First-principles data

r²SCAN predicts that a Ga atom (bonded to 4 O; 3.90 Å from the defect) at interstitial H (charge -1; as a hydroxyl; nearest metals Zn at 2.5 Å, Zn at 2.6 Å, Ga at 2.7 Å, Zn at 2.8 Å and Ga at 3.2 Å) in amorphous phase of InGaZnO4 (3 K/ps quench) (remark: such values missed their lab check; a learned potential made the glass; metals trap two of the electrons, and in HSE06 such forms are almost never as stable as charge +1; includes a lasting rearrangement of the glass) has a quadrupole coupling C_Q of ⁷¹Ga of 16.1 MHz and a field-gradient asymmetry η of 0.64.
HSE06 on r2SCAN geometries predicts that a Ga atom (bonded to 5 O; 3.71 Å from the defect) at interstitial H (charge -1; as a hydroxyl; nearest metals Ga at 2.6 Å, Ga at 2.6 Å, Ga at 2.8 Å, Ga at 2.8 Å and Ga at 2.9 Å) in amorphous Ga2O3 (remark: such values missed their lab check; a learned potential made the glass; metals trap two of the electrons, and in HSE06 such forms are almost never as stable as charge +1) has a quadrupole coupling C_Q of ⁷¹Ga of 13.6 MHz.